First-principles data

With DFT-r2SCAN, we obtain for Ti3Pd4Zn4 (#12) a maximum atomic magnetic moment μ_max of 0.57 Bohr magnetons, a saturation magnetic polarisation Js of 0.00 T, an abs((N_↑ − N_↓)/(N_↑ + N_↓)) at EF of 0.00 % and an energy change from FM to the most stable non-FM ordering of -5 meV per magnetic atom.